DFT results

With rev-vdW-DF2, we obtain for HCOO on O/Ru(0001) at an O precoverage of 5.9 atoms/nm² (A = 1.02 nm²) a shortest bond from adsorbate O to surface Ru of 2.10 Å, a O-C bond length within the adsorbate of 1.27 Å and a C-H bond length within the adsorbate of 1.10 Å.